Calculated properties

r²SCAN+rVV10 run on rearranged form of fluorinated α-Al2O3(1-102), with terminal F and bridging F, after adsorbing 3.3 HF per nm², surface unit cell of 1.22 nm² (remark: a rebuilt layer, which a real surface needn't reach; from a provisional projection) finished: ICOHP_avg,before of retained O–Al back bonds for surface O that ends up bonded to 1 added H = -6.17 eV, mean ICOHP per intact O–Al back bond in the modified surface, surface O carrying 1 added H = -4.79 eV